Calculated properties

Formula	Symmetry	Functional	Refractive index at 589 nm (at 47° from a)	Refractive index at 589 nm (at 43° from a)	Refractive index at 589 nm (at 37° from c)
NaLuP2S6	P-1	r2SCAN shifted to the HSE06 gap	2.29	2.38	2.52